Calculated properties

crystal  case  theory  remark  segregation energy from a substitutional site in bulk CuAl2 (negative if bound) (most stable site) [eV]
S-for-Cu substitution at the (101)[010] symmetric tilt grain boundary in the θ phase CuAl₂  1 solute atom per 0.92 nm²  RPBE  not checked against measurements; a lower structure of the clean boundary exists; the solute relaxes over 1 Å off that site  -0.52